{"compound": "TiN(111) with θ(O) = 1 at the next N sites and θ(H) = 1/3 on top of the O", "system": "H2 adsorbed on a full inhibitor layer of trimethoxy(propyl)silane (bound by Si(nPr)(OMe)3 + H* → SiC5H13O2* + CH4O; 1.8 per nm²), 1.62 nm² cell", "method": "transition-state theory on optB88-vdW//r2SCAN+rVV10", "remark": "r2SCAN+rVV10 missed its lab check on layers' densities and losses", "Arrhenius Ea for molecular desorption at 250 °C [eV]": 0.06, "base-10 logarithm of the rate constant for desorption of the intact molecule in s⁻¹ at 150 °C": 12.3, "base-10 logarithm of the rate constant for desorption of the intact molecule in s⁻¹ at 250 °C": 12.4, "base-10 logarithm of the rate constant for desorption of the intact molecule in s⁻¹ at 350 °C": 12.5, "base-10 logarithm of the rate constant for desorption of the intact molecule in s⁻¹ at 450 °C": 12.5}
{"compound": "amorphous HfO2 with 6.7 OH/nm²", "system": "H2O adsorbed on a full inhibitor layer of butyl(dimethylamino)dimethylsilane (bound by SiMe2(nBu)(NMe2) + H* → SiC6H15* + C2H7N; 2.5 per nm²), 1.19 nm² cell", "method": "transition-state theory on optB88-vdW//r2SCAN+rVV10", "remark": "r2SCAN+rVV10 missed its lab check on layers' densities and losses; one patch of a glass that a learned potential made", "Arrhenius Ea for molecular desorption at 250 °C [eV]": 0.91, "base-10 logarithm of the rate constant for desorption of the intact molecule in s⁻¹ at 150 °C": 6.0, "base-10 logarithm of the rate constant for desorption of the intact molecule in s⁻¹ at 250 °C": 8.0, "base-10 logarithm of the rate constant for desorption of the intact molecule in s⁻¹ at 350 °C": 9.4, "base-10 logarithm of the rate constant for desorption of the intact molecule in s⁻¹ at 450 °C": 10.4}
{"compound": "SiO2(101) (α-cristobalite, 4.9 single SiOH/nm²)", "system": "(cyclopentadienyl)tris(dimethylamido)hafnium adsorbed, 1.63 nm² cell", "method": "transition-state theory on rev-vdW-DF2//r2SCAN+rVV10", "remark": "not checked against measurements", "Arrhenius Ea for molecular desorption at 250 °C [eV]": 0.90, "base-10 logarithm of the rate constant for desorption of the intact molecule in s⁻¹ at 150 °C": 8.9, "base-10 logarithm of the rate constant for desorption of the intact molecule in s⁻¹ at 250 °C": 11.0, "base-10 logarithm of the rate constant for desorption of the intact molecule in s⁻¹ at 350 °C": 12.4}
{"compound": "bare W(110) surface", "system": "H2O adsorbed on a full inhibitor layer of butanoic acid (bound by nPrCOOH → C4H7O* + O* + ½ H2; 4.0 per nm²), 1.48 nm² cell", "method": "transition-state theory on r2SCAN+rVV10", "remark": "this method missed its lab check on layers' densities and losses", "Arrhenius Ea for molecular desorption at 250 °C [eV]": 0.43, "log10 of the desorption prefactor of the molecularly adsorbed species in s⁻¹ at 250 °C": 16.2, "base-10 logarithm of the rate constant for desorption of the intact molecule in s⁻¹ at 150 °C": 11.1, "base-10 logarithm of the rate constant for desorption of the intact molecule in s⁻¹ at 250 °C": 12.1, "base-10 logarithm of the rate constant for desorption of the intact molecule in s⁻¹ at 350 °C": 12.7, "base-10 logarithm of the rate constant for desorption of the intact molecule in s⁻¹ at 450 °C": 13.2}